Simulation summary

formula & system & functional & shortest bond from adsorbate C to surface Rh [Å] & longest Rh-C bond length within the adsorbate [Å] & longest C-C bond length within the adsorbate [Å] \\
\hline
Rh(C2H4)2Cp adsorbed on Rh(111) precovered with 5.1 O per nm² & 1.57 nm² cell & rev-vdW-DF2 & 2.26 & 2.33 & 1.47 \\